rhombohedral CuNaBr2 [R-3m]; GGA-PBEsol; volume per atom 22 A^3/atom